Calculated properties

## La8V7MoO32 (space group P1)
HSE06 hybrid DFT results
remark: the magnetic order is undecided
maximum atomic magnetic moment μ_max: 0.41 μ_B
saturation magnetic polarisation Js: 0.02 T